Computed values

MnCo2NiGa4 in R-3m, #166 | DFT (r2SCAN) | bare plasma frequency ωpl: 5.69 eV | square root of the mean-square Fermi velocity: 7.43 ×10⁵ m/s | figure of merit ρ0λ: 12.5 ×10⁻¹⁶ Ω m² | minimum plasma frequency: 5.35 eV | largest principal plasma frequency: 5.86 eV | resistivity × MFP along the best axis: 11.6 ×10⁻¹⁶ Ω m²
Nb14FeIr in P4/mmm, #123 | DFT (r2SCAN) | bare plasma frequency ωpl: 6.06 eV | square root of the mean-square Fermi velocity: 5.49 ×10⁵ m/s | figure of merit ρ0λ: 7.97 ×10⁻¹⁶ Ω m² | minimum plasma frequency: 5.92 eV | largest principal plasma frequency: 6.13 eV | resistivity × MFP along the best axis: 7.79 ×10⁻¹⁶ Ω m²
V3Fe2Pt3 in Immm, #71 | DFT (r2SCAN) | bare plasma frequency ωpl: 4.06 eV | square root of the mean-square Fermi velocity: 3.66 ×10⁵ m/s | figure of merit ρ0λ: 11.9 ×10⁻¹⁶ Ω m² | minimum plasma frequency: 2.83 eV | largest principal plasma frequency: 5.17 eV | resistivity × MFP along the best axis: 7.65 ×10⁻¹⁶ Ω m²
ordered In1.5Ga0.5Bi in Pmc21, #26 | r²SCAN+rVV10 | bare plasma frequency ωpl: 5.27 eV | square root of the mean-square Fermi velocity: 9.11 ×10⁵ m/s | figure of merit ρ0λ: 17.6 ×10⁻¹⁶ Ω m² | minimum plasma frequency: 4.69 eV | largest principal plasma frequency: 6.23 eV | resistivity × MFP along the best axis: 13.9 ×10⁻¹⁶ Ω m²
CaRhSi4 in C2/m, #12 | DFT (r2SCAN) | bare plasma frequency ωpl: 3.73 eV | square root of the mean-square Fermi velocity: 5.63 ×10⁵ m/s | figure of merit ρ0λ: 21.0 ×10⁻¹⁶ Ω m² | minimum plasma frequency: 2.86 eV | largest principal plasma frequency: 4.17 eV | resistivity × MFP along the best axis: 16.7 ×10⁻¹⁶ Ω m²
MnIn2AlSe6 in C2/c | r²SCAN+rVV10 | bare plasma frequency ωpl: 0.37 eV | square root of the mean-square Fermi velocity: 1.39 ×10⁵ m/s | figure of merit ρ0λ: 565 ×10⁻¹⁶ Ω m² | minimum plasma frequency: 0.24 eV | largest principal plasma frequency: 0.45 eV | resistivity × MFP along the best axis: 355 ×10⁻¹⁶ Ω m²
CuHg3S4 in Pmn21, #31 | DFT (r2SCAN) | bare plasma frequency ωpl: 2.08 eV | square root of the mean-square Fermi velocity: 2.97 ×10⁵ m/s | figure of merit ρ0λ: 35.8 ×10⁻¹⁶ Ω m² | minimum plasma frequency: 1.92 eV | largest principal plasma frequency: 2.35 eV | resistivity × MFP along the best axis: 28.9 ×10⁻¹⁶ Ω m²
Zr2CoAg in P4/mmm, #123 | DFT (r2SCAN) | bare plasma frequency ωpl: 3.92 eV | square root of the mean-square Fermi velocity: 3.85 ×10⁵ m/s | figure of merit ρ0λ: 13.3 ×10⁻¹⁶ Ω m² | minimum plasma frequency: 2.25 eV | largest principal plasma frequency: 4.52 eV | resistivity × MFP along the best axis: 9.95 ×10⁻¹⁶ Ω m²
Y5PTe4 in I4/mmm | r²SCAN+rVV10 | bare plasma frequency ωpl: 3.75 eV | square root of the mean-square Fermi velocity: 6.06 ×10⁵ m/s | figure of merit ρ0λ: 22.1 ×10⁻¹⁶ Ω m² | minimum plasma frequency: 1.47 eV | largest principal plasma frequency: 4.47 eV | resistivity × MFP along the best axis: 15.9 ×10⁻¹⁶ Ω m²
Hf2Al3C4 in P63/mmc, #194 | DFT (r2SCAN) | bare plasma frequency ωpl: 3.98 eV | square root of the mean-square Fermi velocity: 8.69 ×10⁵ m/s | figure of merit ρ0λ: 27.0 ×10⁻¹⁶ Ω m² | minimum plasma frequency: 0.70 eV | largest principal plasma frequency: 4.85 eV | resistivity × MFP along the best axis: 18.2 ×10⁻¹⁶ Ω m²
CuPd5Se8 in F-43m | DFT (r2SCAN) | bare plasma frequency ωpl: 2.49 eV | square root of the mean-square Fermi velocity: 3.17 ×10⁵ m/s | figure of merit ρ0λ: 27.6 ×10⁻¹⁶ Ω m²
RhIr2Al3 in P4/mmm, #123 | DFT (r2SCAN) | bare plasma frequency ωpl: 4.05 eV | square root of the mean-square Fermi velocity: 6.29 ×10⁵ m/s | figure of merit ρ0λ: 22.6 ×10⁻¹⁶ Ω m² | minimum plasma frequency: 3.97 eV | largest principal plasma frequency: 4.20 eV | resistivity × MFP along the best axis: 21.7 ×10⁻¹⁶ Ω m²
K3Ce3PuS8 in R-3m, #166 | r²SCAN+rVV10 | bare plasma frequency ωpl: 0.21 eV | square root of the mean-square Fermi velocity: 0.19 ×10⁵ m/s | figure of merit ρ0λ: 237 ×10⁻¹⁶ Ω m² | minimum plasma frequency: 0.03 eV | largest principal plasma frequency: 0.26 eV | resistivity × MFP along the best axis: 159 ×10⁻¹⁶ Ω m²
Au4AlGe in C2/c, #15 | DFT (r2SCAN) | bare plasma frequency ωpl: 5.65 eV | square root of the mean-square Fermi velocity: 8.29 ×10⁵ m/s | figure of merit ρ0λ: 13.6 ×10⁻¹⁶ Ω m² | minimum plasma frequency: 5.43 eV | largest principal plasma frequency: 5.85 eV | resistivity × MFP along the best axis: 12.8 ×10⁻¹⁶ Ω m²
Zr2Co3Ni in R-3m, #166 | DFT (r2SCAN) | bare plasma frequency ωpl: 3.43 eV | square root of the mean-square Fermi velocity: 2.67 ×10⁵ m/s | figure of merit ρ0λ: 12.0 ×10⁻¹⁶ Ω m² | minimum plasma frequency: 3.42 eV | largest principal plasma frequency: 3.44 eV | resistivity × MFP along the best axis: 11.8 ×10⁻¹⁶ Ω m²
Sr3Rh4Zn2 in C2/m, #12 | DFT (r2SCAN) | bare plasma frequency ωpl: 2.35 eV | square root of the mean-square Fermi velocity: 2.77 ×10⁵ m/s | figure of merit ρ0λ: 28.1 ×10⁻¹⁶ Ω m² | minimum plasma frequency: 1.68 eV | largest principal plasma frequency: 3.03 eV | resistivity × MFP along the best axis: 16.0 ×10⁻¹⁶ Ω m²
Hf4SnC2Te in P-6m2, #187 | DFT (r2SCAN) | bare plasma frequency ωpl: 4.33 eV | square root of the mean-square Fermi velocity: 6.82 ×10⁵ m/s | figure of merit ρ0λ: 18.3 ×10⁻¹⁶ Ω m² | minimum plasma frequency: 2.04 eV | largest principal plasma frequency: 5.10 eV | resistivity × MFP along the best axis: 13.2 ×10⁻¹⁶ Ω m²
Fe5Co in P2/m, #10 | DFT (r2SCAN) | bare plasma frequency ωpl: 6.10 eV | square root of the mean-square Fermi velocity: 5.29 ×10⁵ m/s | figure of merit ρ0λ: 9.40 ×10⁻¹⁶ Ω m² | minimum plasma frequency: 5.87 eV | largest principal plasma frequency: 6.25 eV | resistivity × MFP along the best axis: 9.04 ×10⁻¹⁶ Ω m²
CoAu3Zn4 in P4/mmm, #123 | DFT (r2SCAN) | bare plasma frequency ωpl: 6.39 eV | square root of the mean-square Fermi velocity: 9.76 ×10⁵ m/s | figure of merit ρ0λ: 12.3 ×10⁻¹⁶ Ω m² | minimum plasma frequency: 5.04 eV | largest principal plasma frequency: 6.97 eV | resistivity × MFP along the best axis: 10.5 ×10⁻¹⁶ Ω m²
MnCoIrGa in F-43m | DFT (r2SCAN) | bare plasma frequency ωpl: 3.98 eV | square root of the mean-square Fermi velocity: 5.24 ×10⁵ m/s | figure of merit ρ0λ: 16.4 ×10⁻¹⁶ Ω m²
Sc5Ge2Se2 in Cmce, #64 | DFT (r2SCAN) | bare plasma frequency ωpl: 1.93 eV | square root of the mean-square Fermi velocity: 2.19 ×10⁵ m/s | figure of merit ρ0λ: 31.9 ×10⁻¹⁶ Ω m² | minimum plasma frequency: 1.85 eV | largest principal plasma frequency: 2.03 eV | resistivity × MFP along the best axis: 28.8 ×10⁻¹⁶ Ω m²
Ca2NiRh4As3 in P-4m2, #115 | DFT (r2SCAN) | bare plasma frequency ωpl: 3.02 eV | square root of the mean-square Fermi velocity: 3.54 ×10⁵ m/s | figure of merit ρ0λ: 20.6 ×10⁻¹⁶ Ω m² | minimum plasma frequency: 2.66 eV | largest principal plasma frequency: 3.19 eV | resistivity × MFP along the best axis: 18.4 ×10⁻¹⁶ Ω m²
Sc5Se7 in C2/m | DFT (r2SCAN) | bare plasma frequency ωpl: 1.89 eV | square root of the mean-square Fermi velocity: 3.69 ×10⁵ m/s | figure of merit ρ0λ: 57.6 ×10⁻¹⁶ Ω m² | minimum plasma frequency: 0.82 eV | largest principal plasma frequency: 2.89 eV | resistivity × MFP along the best axis: 25.8 ×10⁻¹⁶ Ω m²
Sc4CuGa3 in R-3m | DFT (r2SCAN) | bare plasma frequency ωpl: 3.16 eV | square root of the mean-square Fermi velocity: 3.12 ×10⁵ m/s | figure of merit ρ0λ: 17.6 ×10⁻¹⁶ Ω m² | minimum plasma frequency: 3.01 eV | largest principal plasma frequency: 3.23 eV | resistivity × MFP along the best axis: 17.1 ×10⁻¹⁶ Ω m²